At the HSE06 hybrid DFT level, Cs2HfI6 (Fm-3m) shows a computed E_g^dir of 3.183 eV. At the SCAN0 level, ordered CdS0.25Se0.25Te0.5 (No. 111) shows a computed E_g^dir of 2.075 eV.